Simulation summary

When a regular Si-Si bond with added OH near the interface of SiO2 on Si0.75Ge0.25(001) strained to Si (1.6 Å into the Si0.75Ge0.25 from interface 1) is calculated with TASK (remark: one site in one model; one charge is only metastable; a lower structure may be missing; its depth differs with its charge; the same calculation in HSE06 missed its lab check), the Fermi level position above the Si₀.₇₅Ge₀.₂₅ VBM where the stable charge state changes between +1 and 0 is 1.14 eV.